Simulation summary

## Si [Fd-3m], V on Si's site at the Lomer edge dislocation, Burgers vector 1/2⟨110⟩, line along ⟨110⟩, glide plane (001), core structure: 5/7 ring, one defect per 15.4 Å of line
dielectric-dependent r2SCAN hybrid on r2SCAN geometries results
remark: the same calculation in r2SCAN missed its lab check; the crystal between the cell's cores is strongly sheared
defect–dislocation interaction energy at defect charge q = -1, with attraction counted as positive: 1.24 eV